Calculated properties

Within r2SCAN+rVV10 with HSE06 band edges, a F-on-O substitution in CdMoTeO$_6$ in P$\bar{4}$2$_1$m (site 4e at 0.18 0.68 0.43) (remark: further charges may be stable) is found to have a luminescence band width at 300 K for capture of a hole by the defect with charge 0 of 0.66 eV.
An O-on-I substitution in rubidium iodide (RbI$_3$) in Pnma (site 4c at 0.34 0.25 0.35) was studied in r2SCAN+rVV10 with HSE06 band edges, where its FWHM at 300 K of the luminescence from electron capture by a centre of charge 0 equals 0.34 eV.
Within HSE06 hybrid DFT, C on N's site in h-BN in P63/mmc is found to have a FWHM at 300 K of the luminescence from electron capture by a centre of charge 0 of 0.62 eV.
Antisite vanadium on the Zn sublattice in brannerite-type ZnV$_2$O$_6$ in C2/m was studied in HSE06 hybrid DFT, where its FWHM at 300 K of the luminescence from electron capture by a centre of charge +2 equals 0.56 eV.
Within r2SCAN with HSE06 band edges, Co on Mg's site in Mg2SeS in R-3m is found to have a luminescence band width at 300 K for capture of a hole by the defect with charge -1 of 0.41 eV.
Within r2SCAN with HSE06 band edges, Zn on Sc's site in FrSc(SeO4)2 in P-3 (remark: further charges may be stable) is found to have a FWHM at 300 K of the luminescence from electron capture by a centre of charge 0 of 0.78 eV.
A Si-on-B substitution in Sr$_7$Hf(BO$_3$)$_6$ in R$\bar{3}$ was studied in r2SCAN with HSE06 band edges, where its luminescence band width at 300 K for capture of a hole by the defect with charge -1 equals 0.81 eV.
Within r2SCAN with HSE06 band edges, a C-on-O substitution in 2H-AgAlO$_2$ is found to have a FWHM at 300 K of the luminescence from electron capture by a centre of charge +1 of 0.33 eV.
A Si-on-B substitution in Ca$_3$SbBO$_3$ in P6$_3$/mmc was studied in r2SCAN with HSE06 band edges, where its luminescence band width at 300 K for capture of a hole by the defect with charge -1 equals 0.52 eV.
N on S's site in CaLaGa3S7 in P21 (site 2a at 0.3 0.62 0.73) was studied in r2SCAN with HSE06 band edges (remark: further charges may be stable), where its FWHM at 300 K of the luminescence from electron capture by a centre of charge 0 equals 0.42 eV.
A Ru-on-Si substitution in sinoite (Si$_2$ON$_2$) was studied in r2SCAN with HSE06 band edges, where its luminescence band width at 300 K for capture of a hole by the defect with charge -1 equals 0.74 eV.
Within HSE06 hybrid DFT, the Ti self-interstitial in titanium tin oxide (TiSn$_3$O$_8$) in Immm is found to have a luminescence band width at 300 K for capture of a hole by the defect with charge +3 of 0.74 eV.